First-principles data

formula & case & method & calculated band gap [eV] \\
\hline
Pd2RuHf3 & (110)-oriented slab, ca. 9 Å thick & LDA & 0.00 \\